Computed values

HSE06 gives BeCd2ZnTe4 [No. 160] (+2% biaxial strain parallel to (0001)) a calculated smallest direct gap of 1.879 eV, an energy relative to the unstrained cell of 5.950 meV/atom and a mean in-plane stress, positive in tension of 1.532 GPa.
PBEsol predicts that RbKS6 [C2/m] has a volume of 27.1 Å³ per atom.
r2SCAN predicts that Ti2PtS4Se2 [C2/m] (remark: doubtful: it includes the strain energy of another functional's geometry) has a formation energy of -1.10 eV per atom.
r2SCAN gives LuMoO4Cl [No. 2] (-1% biaxial strain parallel to (001)) a lowest optical phonon at the zone centre (negative if imaginary) of 62.68 cm⁻¹, a mean electronic relative permittivity of 3.636 and a long-wavelength refractive index (mean over directions) of 1.907.
SevenNet-l3i5 (machine-learned potential) predicts that ordered LaMo0.5W0.5N3 [No. 6] (remark: doubtful: the cell and its end members may not have kept one structure) has an energy of mixing from LaWN3 and LaMoN3 in the Pmc21 structure of -17.93 meV/atom.
r2SCAN predicts that CaCu4Cd [No. 216] has a density of states within about 0.2 eV of the Fermi level of 0.555 states/eV per atom.
PBEsol+U gives cuprous nitrate [No. 167] a volume of 10.3 Å³ per atom.
WC gives zinc blende beryllium monoxide (-1.5% biaxial strain parallel to (001)) an energy relative to the unstrained cell of 3.608 meV/atom and a mean in-plane stress, positive in tension of -5.588 GPa.